With HSE06+D3, we obtain for Tl₂HgGeS₄ in #121 a computed smallest direct gap of 1.45 eV, a computed band gap with SOC of 1.22 eV, a density ρ of 7.06 g/cm3 and an energy relative to competing phases of 11 meV per atom.